TiNbC [#166], neutral vacancy on the titanium sublattice, supercell size: 24 atoms, reference: pure elements; DFT (PBEsol); energy of formation 4.54 eV